First-principles data

3R-MoSe₂ (R3m), uniaxially strained by -3% along [112̄0] by HSE06+D3 => average volume per atom 19.8 A^3/atom
Hg₅Se₂Te₃ (R3m), uniaxially strained by -0.75% along [11̄00] by r2SCAN meta-GGA => average volume per atom 33.0 A^3/atom